DFT results

We ran PBEsol on HSE06 geometries on F on O's site next to interstitial H in α-quartz SiO2 (space group P3221) (charge +1, spin 1/2, about C1 symmetry) (remark: this charge is never the stable one) and found that its summed spin population Σρ(F) is 0.00 electrons, its summed spin population Σρ(H) is 0.70 electrons, its summed spin population Σρ(O) is 0.27 electrons and its summed spin population Σρ(Si) is 0.03 electrons.